Computed values

Task: estimate the perturbation theory (r²SCAN) result for NaBeAs (space group P6₃/mmc, #194) (temperature: 900, bands: hse06, carriers: holes, doping: 19).
Answer: ε∞ (AMSET input) 7.1

Task: estimate the perturbation theory (r²SCAN) result for Ra₃Mo₂O₉ (space group R3̄c, #167) (temperature: 900, bands: hse06, carriers: electrons, doping: 19).
Answer: ε∞ (AMSET input) 4.1

Q: What does perturbation theory (r²SCAN) give for HgBeSe₂ (space group I4̄2d, #122) (temperature: 600, bands: hse06, carriers: holes, doping: 19)?
A: The ε∞ (AMSET input) is 7.9.

Task: estimate the perturbation theory (r²SCAN) result for Zn₂Ge₂AsP₃ (space group C2, #5).
Answer: ε∞ (AMSET input) 11.2

Q: What does perturbation theory (r²SCAN) give for ScAlCO (space group P6₃mc, #186) (temperature: 300, bands: hse06, carriers: electrons, doping: 19)?
A: The ε∞ (AMSET input) is 7.0.

Q: What does r2SCAN give for RuTeSe (space group P2₁3, #198) (temperature: 600, carriers: holes, doping: 19)?
A: The ε∞ (AMSET input) is 16.7, the static dielectric constant εs (AMSET input) is 21.9, the ħω_po is 32 meV and the longitudinal (P-wave) modulus fed into AMSET is 251 GPa.

Task: estimate the perturbation theory (r²SCAN) result for Ruddlesden–Popper Sr₃Sn₂O₇ (space group Cmc2₁, #36).
Answer: ε∞ (AMSET input) 3.8

Q: What does perturbation theory (r²SCAN) give for zircon ScVO₄?
A: The ε∞ (AMSET input) is 4.7.

Task: estimate the perturbation theory (r²SCAN) result for RbIn₅S₈ (space group C2/m, #12).
Answer: ε∞ (AMSET input) 6.3

Q: What does perturbation theory (r²SCAN) give for In₄Sb₂S₉ (space group P3̄c1, #165)?
A: The ε∞ (AMSET input) is 10.2.

Q: What does perturbation theory (r²SCAN) give for cubic antiperovskite Ca₃PN?
A: The ε∞ (AMSET input) is 7.4.

Q: What does perturbation theory (r²SCAN) give for Cd₃Se₂S (space group Cmc2₁, #36)?
A: The ε∞ (AMSET input) is 6.0.